With PBE+D3(BJ), we obtain for a sheet of SnCuO2 in P4mm (3 layers) a mean nearest-neighbour distance of 2.028 Å, a vertical height h between the lowest and highest atoms of 10.02 Å and a mean interlayer d-spacing of 4.238 Å.

With PBEsol, we obtain for the (010) surface of InGaSb2 in Cm (5.7 Å film) a mean nearest-neighbour distance of 2.904 Å, a film thickness measured between the outermost atomic centers of 3.556 Å and a minimum interatomic distance of 2.865 Å.

Calculations on the (010) surface of PtNiSi2 in Pmc21 (5.9 Å film) with PBE yield a mean nearest-neighbour distance of 2.323 Å, a film thickness measured between the outermost atomic centers of 4.593 Å and a minimum interatomic distance of 2.296 Å.

Calculations on a NaMnF4(001) slab in P21/c (t_film = 5.6 Å) with PBE yield a mean nearest-neighbour distance of 1.917 Å, a film thickness measured between the outermost atomic centers of 4.350 Å and a minimum interatomic distance of 1.822 Å.

Calculations on a wurtzite zinc selenide(11-20) slab (t_film = 4.0 Å) with PBEsol yield a mean nearest-neighbour distance of 2.365 Å, a film thickness measured between the outermost atomic centers of 2.350 Å and a minimum interatomic distance of 2.365 Å.

With PBEsol, we obtain for an ordered CdSe0.5Te0.5(11-20) slab in R3m (t_film = 6.7 Å) a mean nearest-neighbour distance of 2.633 Å, a film thickness measured between the outermost atomic centers of 4.999 Å and a minimum interatomic distance of 2.568 Å.

With PBE+D3(BJ), we obtain for a 2D form of Hf2PS2Cl in Pm (1 monolayer) a mean nearest-neighbour distance of 2.534 Å, a vertical height h between the lowest and highest atoms of 3.004 Å, a lattice constant a of 3.649 Å and a cell parameter along the b axis of 6.337 Å.

With PBEsol, we obtain for a MnZn(110) slab in Pm-3m (t_film = 4.2 Å) a mean nearest-neighbour distance of 2.597 Å, a film thickness measured between the outermost atomic centers of 2.674 Å and a minimum interatomic distance of 2.597 Å.

Calculations on the (11-20) surface of In2Ga3P5 in R3m (5.9 Å film) with PBEsol yield a mean nearest-neighbour distance of 2.393 Å, a film thickness measured between the outermost atomic centers of 4.697 Å and a minimum interatomic distance of 2.318 Å.

With PBEsol, we obtain for a scheelite-type zirconium germanate(001) slab (t_film = 10.5 Å) a mean nearest-neighbour distance of 1.833 Å, a film thickness measured between the outermost atomic centers of 9.680 Å and a minimum interatomic distance of 1.777 Å.

Calculations on a VTiCN(11-20) slab in R3m (t_film = 5.8 Å) with LDA yield a mean nearest-neighbour distance of 1.937 Å, a film thickness measured between the outermost atomic centers of 4.460 Å and a minimum interatomic distance of 1.862 Å.

Calculations on a 2D form of ZnSiCS in R3m (number of layers: 2) with PBE+D3(BJ) yield a mean nearest-neighbour distance of 1.954 Å, a vertical height h between the lowest and highest atoms of 9.080 Å and a mean interlayer d-spacing of 5.901 Å.

With PBEsol, we obtain for the (10-10) surface plane of MnSb (manganese antimonide) in P63/mmc (t_film = 3.4 Å) a mean nearest-neighbour distance of 2.642 Å, a film thickness measured between the outermost atomic centers of 2.076 Å and a minimum interatomic distance of 2.642 Å.

With PBEsol, we obtain for the (100) surface of FeCoNi in I4mm (4.9 Å film) a mean nearest-neighbour distance of 2.347 Å, a film thickness measured between the outermost atomic centers of 3.530 Å and a minimum interatomic distance of 2.262 Å.

With PBEsol, we obtain for the (110) surface of ZrTiSi4 in F222 (6.4 Å film) a mean nearest-neighbour distance of 2.496 Å, a film thickness measured between the outermost atomic centers of 5.614 Å and a minimum interatomic distance of 2.430 Å.

With PBE, we obtain for an AgCuAs2S2(100) slab in Pmn21 (t_film = 5.8 Å) a mean nearest-neighbour distance of 2.271 Å, a film thickness measured between the outermost atomic centers of 4.344 Å and a minimum interatomic distance of 2.187 Å.